formula	space group	method	result
NiSbTe	No. 31	DFT (r2SCAN)	shortest Ni–Sb bond length 2.58 Å; shortest Ni–Te bond length 2.58 Å
barium rhodium platinum boride (Ba3Rh6PtB2)	No. 166	DFT (r2SCAN)	shortest Rh–B bond length 2.17 Å; shortest Rh–Pt bond length 2.85 Å; shortest Ba–Rh bond length 3.17 Å; shortest Ba–Pt bond length 3.30 Å
scandium manganese gallium carbide (Sc2MnGaC)	No. 123	DFT (r2SCAN)	shortest Mn–C bond length 1.97 Å; shortest Sc–C bond length 2.24 Å; shortest Sc–Ga bond length 2.99 Å
yttrium rhodium antimonide (YRhSb)	No. 189	DFT (r2SCAN)	shortest Rh–Sb bond length 2.76 Å; shortest Y–Rh bond length 2.96 Å
magnesium manganese niobium oxide (Mg2MnNb2O8)	No. 15	r2SCAN+U	shortest Nb–O bond length 1.82 Å; shortest Mg–O bond length 1.99 Å; shortest Mn–O bond length 2.13 Å
K2P2S6	No. 71	r2SCAN+rVV10	shortest P–S bond length 1.97 Å; shortest K–S bond length 3.39 Å
Li6Nd(BO3)3	No. 14	DFT (r2SCAN)	shortest B–O bond length 1.35 Å; shortest Li–O bond length 1.87 Å; shortest Nd–O bond length 2.38 Å
Ni5Cu2Sn	I4/mmm	DFT (r2SCAN)	shortest Ni–Cu bond length 2.45 Å; closest Ni–Ni contact distance 2.58 Å; shortest Ni–Sn bond length 2.58 Å
Tl2CrPu3O12	C2/m	DFT (r2SCAN)	shortest Pu–O bond length 1.90 Å; shortest Cr–O bond length 1.91 Å; shortest Tl–O bond length 2.79 Å
Ni-Pd-Bi compound NiPd2Bi4	No. 12	DFT (r2SCAN)	shortest Ni–Bi bond length 2.71 Å; shortest Pd–Bi bond length 2.77 Å
La-Co-Zn compound La4CoZn2	No. 11	DFT (r2SCAN)	shortest La–Co bond length 2.30 Å; shortest Co–Zn bond length 2.54 Å; shortest La–Zn bond length 3.03 Å
In2ThCl6	P21/c	r2SCAN+rVV10	shortest Th–Cl bond length 2.68 Å; shortest In–Cl bond length 3.09 Å
lanthanum magnesium zinc telluride (La2MgZnTe5)	No. 36	r2SCAN+rVV10	shortest Zn–Te bond length 2.60 Å; shortest Mg–Te bond length 2.89 Å; shortest La–Te bond length 3.24 Å
Ca2Mg3In2	C2/m	DFT (r2SCAN)	shortest Mg–In bond length 2.87 Å; shortest Ca–In bond length 3.22 Å
CdSiSb2	No. 122	r2SCAN+rVV10	shortest Si–Sb bond length 2.59 Å; shortest Cd–Sb bond length 2.80 Å
strontium nickel titanium oxide (Sr2NiTiO6)	No. 225	r2SCAN+U	shortest Ni–O bond length 1.88 Å; shortest Ti–O bond length 1.95 Å; shortest Sr–O bond length 2.70 Å
lithium gold oxide (Li5AuO4)	No. 12	DFT (r2SCAN)	shortest Li–O bond length 1.93 Å; shortest Au–O bond length 2.01 Å
C12H8CoCuN8O4	No. 15	r2SCAN+rVV10	shortest C–H bond length 1.08 Å; closest N–N contact distance 1.15 Å; shortest C–O bond length 1.26 Å; shortest C–N bond length 1.34 Å; closest C–C contact distance 1.38 Å; shortest Cu–O bond length 1.95 Å
Li3(TeO3)(OH)	P21/m	r2SCAN+rVV10	shortest H–O bond length 0.96 Å; shortest Te–O bond length 1.87 Å; shortest Li–O bond length 1.89 Å
yttrium zinc nitride (Y4ZnN3)	No. 194	DFT (r2SCAN)	shortest Y–N bond length 2.38 Å; shortest Y–Zn bond length 3.14 Å
MoRh2Zn	P4/mmm	DFT (r2SCAN)	shortest Rh–Zn bond length 2.63 Å; shortest Mo–Rh bond length 2.69 Å
Sr-Ca-Mg compound Sr8Ca2Mg	No. 12	DFT (r2SCAN)	shortest Sr–Mg bond length 3.70 Å; closest Ca–Ca contact distance 3.87 Å; shortest Sr–Ca bond length 3.99 Å
Sc-Rh-Pt-In compound Sc4Rh2PtIn	No. 166	DFT (r2SCAN)	shortest Sc–Pt bond length 2.74 Å; shortest Sc–Rh bond length 2.80 Å; shortest Sc–In bond length 2.92 Å
Sr-Rh-Al compound Sr3Rh4Al12	No. 194	DFT (r2SCAN)	shortest Rh–Al bond length 2.42 Å; shortest Sr–Al bond length 3.00 Å